Calculated properties

BeZnSe$_{2}$ (space group I$\bar{4}$2d, no. 122) by DFT (PBEsol) → calculated E$_{g}$ 2.52 eV